First-principles data

DFT-r2SCAN gives InLuZr<sub>4</sub> (Cmmm) a crystallographic density D<sub>x</sub> of 7.622 g/cm³, a nearest-neighbor distance averaged over all atoms of 3.130 angstrom, an a-axis lattice constant of 4.521 angstrom, a unit-cell edge length b of 14.58 angstrom, a c lattice constant of 4.327 angstrom and a ⟨d⟩ from the Lu site to its 12 NNs of 3.275 angstrom.
DFT-r2SCAN gives PtPd6Hg (P4/mmm) a density of states N(E) averaged over approximately E<sub>F</sub> ± 0.2 eV of 1.548 states/eV per atom.